Simulation summary

With r²SCAN+rVV10, we obtain for rhombohedral C4Cl3CoO4Si [R3] (uniaxial strain ∥ [11-20]: +1.5%) an energy relative to the unstrained cell of 0.075 meV/atom and a uniaxial stress, positive in tension of 0.088 GPa.
Calculations on orthorhombic FePtNi4 [Cmmm] (+4.5% (100) biaxial strain) with EAM (force field) yield an energy relative to the unstrained cell of 16.18 meV/atom and a mean in-plane stress, positive in tension of 3.873 GPa.
With optPBE-vdW, we obtain for monoclinic ordered MgHfPt2Sb0.5As1.5 [C2] (-2.4% (001) biaxial strain, out-of-plane dimension fixed) an energy relative to the unstrained cell of 19.16 meV/atom and a mean in-plane stress, positive in tension of -6.694 GPa.
Calculations on tetragonal RuAl2 [I4/mmm] (-0.75% (100) biaxial strain) with SCAN yield an energy relative to the unstrained cell of 1.484 meV/atom and a mean in-plane stress, positive in tension of -2.777 GPa.
Calculations on triclinic Sn4Ge10SiC [P1] (-1.5% (001) biaxial strain) with PBEsol yield an energy relative to the unstrained cell of 4.002 meV/atom and a mean in-plane stress, positive in tension of -1.818 GPa.
Calculations on tetragonal CrCo3 [I4/mmm] (-0.5% (001) biaxial strain) with SevenNet-0 (machine-learned potential) yield an energy relative to the unstrained cell of 0.183 meV/atom and a mean in-plane stress, positive in tension of -0.549 GPa.
With SevenNet-l3i5 (machine-learned potential), we obtain for tetragonal Cs5AuO2Te [P4/mmm] (uniaxial strain ∥ [001]: +0.75%) an energy relative to the unstrained cell of 0.188 meV/atom and a uniaxial stress, positive in tension of 0.195 GPa.
Calculations on orthorhombic Fr3KBr4 [Cmmm] ([010] axis strained by +3%, remaining dimensions unchanged) with PBEsol yield an energy relative to the unstrained cell of 3.165 meV/atom and a uniaxial stress, positive in tension of 0.723 GPa.